{"compound": "Zr3Te2", "space_group": "I4/mmm, no. 139", "method": "vdW-DF-cx", "net magnetization [Bohr magnetons per atom]": 0.00}
{"compound": "WFe22B6", "space_group": "F-43m, no. 216", "method": "r²SCAN", "net magnetization [Bohr magnetons per atom]": 1.80}
{"compound": "Ta2O5", "space_group": "Pmmn", "method": "HSE06", "net magnetization [Bohr magnetons per atom]": 0.00}
{"compound": "Ta2Se", "space_group": "P4/nmm, no. 129", "method": "optB86b-vdW", "net magnetization [Bohr magnetons per atom]": 0.00}
{"compound": "Gd2RhIr", "space_group": "Fm-3m", "method": "r²SCAN", "net magnetization [Bohr magnetons per atom]": 3.46}
{"compound": "Cu5Zn6V6O26", "space_group": "P-1, no. 2", "method": "r2SCAN+U", "remark": "the magnetic order is undecided", "net magnetization [Bohr magnetons per atom]": 0.02}
{"compound": "In2Te5", "space_group": "C2/c, no. 15", "method": "HSE06+D3", "net magnetization [Bohr magnetons per atom]": 0.00}
{"compound": "BaSmCuS3", "space_group": "Cmcm, no. 63", "method": "r2SCANh", "remark": "4f moments left out", "net magnetization [Bohr magnetons per atom]": 0.00}
{"compound": "Ba2Mn2As2O", "space_group": "P63/mmc, no. 194", "method": "r2SCAN+rVV10", "net magnetization [Bohr magnetons per atom]": 0.00}
{"compound": "stannite Cu2HgSiTe4", "method": "r²SCAN", "net magnetization [Bohr magnetons per atom]": 0.00}
{"compound": "Ce2Ir3Al9", "space_group": "Cmcm", "method": "r²SCAN", "net magnetization [Bohr magnetons per atom]": 0.00}
{"compound": "Ca2Bi2O5", "space_group": "P-1, no. 2", "method": "r2SCAN+rVV10", "net magnetization [Bohr magnetons per atom]": 0.00}
{"compound": "Tb3GaTe2", "space_group": "Immm, no. 71", "method": "r²SCAN", "remark": "4f moments left out", "net magnetization [Bohr magnetons per atom]": 0.00}
{"compound": "Hf2TiN3", "space_group": "I4/mmm, no. 139", "method": "r²SCAN", "net magnetization [Bohr magnetons per atom]": 0.00}
{"compound": "pyrite-type MgTe2", "method": "HSE06", "net magnetization [Bohr magnetons per atom]": 0.00}
{"compound": "Gd2MoO6", "space_group": "P212121, no. 19", "method": "r²SCAN", "remark": "the magnetic order is undecided", "net magnetization [Bohr magnetons per atom]": 0.00}